DFT results

Compound	System	Theory	Remark	Result
the reaction HCOOH* → HCO* + OH* on Ru(0001) precovered with 3.1 Me-amd per nm²	1.59 nm² cell, Me-amd: N,N'-dimethylacetamidinate	RPBE//rev-vdW-DF2	any barrier to entering the layer is left out	E_TS relative to the gas-phase reactant 1.70 eV
reaction Nb(CH3)3Cl2* → Nb(CH3)3Cl* + Cl* on Si-terminated NbSi2(10-12) precovered with 7.8 Cl per nm²	1.53 nm² cell	r²SCAN+rVV10//rev-vdW-DF2	the same calculation in rev-vdW-DF2 missed its lab check on clean surfaces' barriers; the layer has a lower arrangement that the search missed; the surface itself rearranges; the layer rearranges into a higher form than its reference, and a lower one may exist	E_TS relative to the gas-phase reactant 3.25 eV
bond-breaking step CH3CH(CH3)OH* → CH3CH(CH2)OH* + H* on chlorine-precovered molybdenum (110), 8.0 Cl nm⁻²	1.12 nm² cell	rev-vdW-DF2	this method missed its lab check on clean surfaces' barriers; the barrier may be too high, as the path starts above the reactants' lowest state; the layer rearranges into a higher form than its reference, and a lower one may exist	E_TS relative to the gas-phase reactant 1.13 eV; E_TS(covered) − E_TS(clean), both relative to the gas phase 1.46 eV
breakdown of Ir(CH2CHCH2)(CO)3* into Ir(CO)3* and CH2CHCH2* on an Ir(211) surface carrying a preadsorbed O layer of 7.7 atoms per nm²	1.82 nm² cell	RPBE//rev-vdW-DF2	the barrier may be too high, as the path starts above the reactants' lowest state; a lower path may have been missed	E_TS relative to the gas-phase reactant 1.91 eV
the reaction Ru(Me-amd)2(CO)2* → Ru(Me-amd)(CO)2* + Me-amd* on Al-terminated RuAl(100) precovered with 1.9 Me-amd per nm²	1.61 nm² cell, Me-amd: N,N'-dimethylacetamidinate	optB88-vdW//rev-vdW-DF2	the same calculation in rev-vdW-DF2 missed its lab check on clean surfaces' barriers; any barrier to entering the layer is left out; DFT didn't follow the whole path	E_TS relative to the gas-phase reactant -1.73 eV
SiCl4* → SiCl3* + Cl* on O-precovered, Si-terminated tetragonal WSi2(112) (2.4 O/nm²)	1.24 nm² cell	RPBE//rev-vdW-DF2	the layer has a lower arrangement that the search missed; counts from the reactant's rearranged layer; the top may be too high, as its layer is in a higher form than the reactant's	E_TS relative to the gas-phase reactant 1.36 eV
SiH4* → SiH3* + H* on Cl-precovered Ni/Si-terminated NiSi(111) (6.9 Cl/nm²)	1.16 nm² cell	r²SCAN+rVV10//rev-vdW-DF2	the same calculation in rev-vdW-DF2 missed its lab check on clean surfaces' barriers; any barrier to entering the layer is left out	E_TS relative to the gas-phase reactant 0.02 eV
reaction Rh(EtCp)(cod)* → Rh(cyclo[CH2CH2CHCHCH2CHCHCH])(EtCp)* + H* on Rh(111) precovered with 10.2 H per nm²	1.57 nm² cell, cod: 1,5-cyclooctadiene	r²SCAN+rVV10//rev-vdW-DF2	the same calculation in rev-vdW-DF2 missed its lab check on clean surfaces' barriers; any barrier to entering the layer is left out; the slab's lower magnetic state isn't used	E_TS relative to the gas-phase reactant -1.25 eV
SiH2CH3–H bond-breaking step SiH3CH3* → SiH2CH3* + H* on Si-terminated NiSi2(111) with 7.8 CO nm⁻² preadsorbed	1.15 nm² cell	rev-vdW-DF2	this method missed its lab check on clean surfaces' barriers; the layer has a lower arrangement that the search missed; the surface itself rearranges; the layer is metastable	E_TS relative to the gas-phase reactant 0.12 eV
reaction MoH2Cp2* → MoH2(cyclo[CCHCHCHCH])(Cp)* + H* on Si-terminated tetragonal MoSi2(112) precovered with 4.8 I per nm²	1.65 nm² cell	rev-vdW-DF2	this method missed its lab check on clean surfaces' barriers; the surface itself rearranges; the layer rearranges into a higher form than its reference, and a lower one may exist; any barrier to entering the layer is left out	E_TS relative to the gas-phase reactant 0.04 eV
the reaction Al(EtCp)Cl2* → Al(EtCp)Cl* + Cl* on Al-terminated NiAl(100)	-	optB88-vdW//rev-vdW-DF2	the same calculation in rev-vdW-DF2 missed its lab check	E_TS relative to the gas-phase reactant -3.13 eV
reaction Ti(N(CH3)2)2Cl2* → Ti(N(CH3)2)2Cl* + Cl* on Al-terminated γ-TiAl(110) precovered with 5.8 C2H5 per nm²	1.37 nm² cell	rev-vdW-DF2	this method missed its lab check on clean surfaces' barriers; the barrier may be too high, as the path starts above the reactants' lowest state; the surface itself rearranges; the program warned about an electronic state; the layer rearranges into a higher form than its reference, and a lower one may exist; may include a further rebuilding of the surface	E_TS relative to the gas-phase reactant 0.63 eV